Calculated properties

C8H3F2NO in #19 was studied in r²SCAN+rVV10, where its N quadrupolar coupling magnitude equals 4.17 MHz and its highest N NQR frequency equals 3.18 MHz.